Task: estimate the r2SCAN + spin-orbit coupling result for p-type carriers in calcite-type AlBO<sub>3</sub>.
Answer: Seebeck coefficient at 300 K (doping 1e+18 per cm³) 664 μV/K, Seebeck coefficient at 300 K (doping 1e+19 per cm³) 466 μV/K, Seebeck coefficient at 300 K (doping 1e+20 per cm³) 272 μV/K and Seebeck coefficient at 300 K (doping 1e+21 per cm³) 108 μV/K